Simulation summary

Compound  Symmetry  Case  Theory  Remark  Formation energy [eV per atom]  experiment
tetragonal PbSn2Si  P-4m2, No. 115  -  PET-MAD-S 1.6 (machine-learned potential)  -  0.19  -
tetragonal SnCd3S2Te2  P4/mmm, No. 123  -  r2SCAN  -  -0.43  -
Fe8PtNi3  P-3m1  -  PBEsol  -  0.09  -
monoclinic Al2Au2EuK  Cm, No. 8  -  PBE  -  -0.37  -
trigonal NbHf4  P-3m1, No. 164  -  SCAN  doubtful: it includes the strain energy of another functional's geometry  0.11  -
trigonal Ta5HfC6  P-3m1, No. 164  -  PET-OMat-S (machine-learned potential)  -  -0.72  -
monoclinic W3Hf3C5  Cm, No. 8  -  PBEsol  -  -0.54  -
monoclinic W5V5Si6  Cm, No. 8  -  PBE  -  -0.39  -
rhombohedral ordered Ba0.5Ca0.5F2  R-3m, No. 166  -  LDA  doubtful: it includes the strain energy of another functional's geometry  -4.06  -
trigonal HfWSTe3  P-3m1, No. 164  -  LDA  doubtful: it includes the strain energy of another functional's geometry  -0.56  -
tetragonal Ti2SnSrO6  I-42m, No. 121  -  MACE-MPA-0 (machine-learned potential)  -  -2.84  -
orthorhombic RuBi2PbO6  Pmm2, No. 25  -  TPSS  doubtful: it includes the strain energy of another functional's geometry  -0.89  -
orthorhombic PtGe2  Pnnm, No. 58  -  PBEsol  doubtful: it includes the strain energy of another functional's geometry  -0.38  -
monoclinic ordered Sn0.5Si0.5Se2  P2, No. 3  -  PBE+D3(BJ)  -  -0.25  -
cubic RuBaO3  -  -  r2SCAN  -  -2.02  -
monoclinic ordered AlP0.5As0.5  Cm, No. 8  -  RPBE+D3  doubtful: it includes the strain energy of another functional's geometry  -0.56  -
Mn2SSe  C2/m  -  PET-OMat-S (machine-learned potential)  -  -0.43  -
paraelectric NbLiO3  -  -  r2SCAN  doubtful: it includes the strain energy of another functional's geometry  -2.83  NbLiO3 (R3c): formation enthalpy -1338 kJ/mol
rhombohedral ordered SnS1.75Se0.25  R3m, No. 160  -  PBE+D3  doubtful: it includes the strain energy of another functional's geometry  -0.41  -
hexagonal WSSe  P-6m2, No. 187  -  SCAN  doubtful: it includes the strain energy of another functional's geometry  -0.67  -
rhombohedral BiLiO3  R-3c, No. 167  -  MACE-MPA-0+D3(BJ) (machine-learned potential)  -  -1.43  -
InAlS3  C2/m  -  MACE-MPA-0 (machine-learned potential)  -  -0.74  -
antiperovskite GaFe3C  -  moments aligned ferromagnetically  r2SCAN  doubtful  0.08  -
cubic GaLiF4  P-43m, No. 215  -  PBEsol  -  -2.66  -
monoclinic ordered LiTa0.5Nb0.5O3  C2/m, No. 12  -  PBE  doubtful: it includes the strain energy of another functional's geometry  -2.63  -
tetragonal TeBr2  P4_2/mnm, No. 136  -  LDA  -  -0.39  -
orthorhombic AlIn3N3Sb  Pmm2, No. 25  -  BLYP  -  -0.04  -
Pb2BiTaS6  C2/m  -  SevenNet-l3i5 (machine-learned potential)  -  -0.56  -
hexagonal Al4AsPTe3  P-6m2, No. 187  -  PBE  -  0.10  -
monoclinic SnCSiO6  P2, No. 3  -  SevenNet-l3i5 (machine-learned potential)  -  -1.60  -
monoclinic VW2Si6  C2/m, No. 12  -  PET-OMat-S (machine-learned potential)  -  -0.37  -
AlGa2N3  Cc  -  r2SCAN  doubtful: it includes the strain energy of another functional's geometry  -0.93  -